compound, symmetry, case, method, remark, magnetic moment [Bohr magnetons per atom]
MoO6TiV2, R3, biaxially strained by -1.2% in the (11-20) plane, HSE06, doubtful, 0.2